Compound & Symmetry & System & Functional & Sharvin conductance per unit area through the (001) plane [×10¹⁵ S/m²] & Sharvin conductance per unit area through the (110) plane [×10¹⁵ S/m²] & Sharvin conductance per unit area through the (111) plane [×10¹⁵ S/m²] \\
\hline
Pd$_3$TlH & Pm-3m & r2SCAN structure & LAK & 0.145 & 0.150 & 0.154 \\